First-principles data

When a N atom occupying an O lattice site adjacent to a Ca atom occupying a Hf lattice site in monoclinic HfO₂ [P2₁/c] (charge -2, spin 1/2, on the O site with 4 Hf at a mean 2.20 Å, about C1 symmetry, nucleus: Hf with 6 O at 2.08 to 2.24 Å and 1 N at 2.19 Å, 2.19 Å from the atom with the most spin) is calculated with HSE06 hybrid DFT (remark: the isotropic part lacks core polarization), the smallest-magnitude principal value of the ¹⁷⁷Hf hyperfine tensor is -19.4 MHz, the ¹⁷⁷Hf A-tensor eigenvalue of intermediate magnitude is -20.0 MHz and the ¹⁷⁷Hf A-tensor eigenvalue of largest magnitude is -22.6 MHz.